DFT results

Q: What does HSE06 on r2SCAN+rVV10 geometries give for wurtzite-structure Al0.67Sc0.33N with 16.7% of its cation sites occupied by B ((0001) film at 0% biaxial strain, one quasi-random Al24Sc16B8N48 cell, lowest unconstrained path found for polarization reversal in 48 formula units)?
A: The theoretical bandgap energy (at the transition state) is 3.3 eV.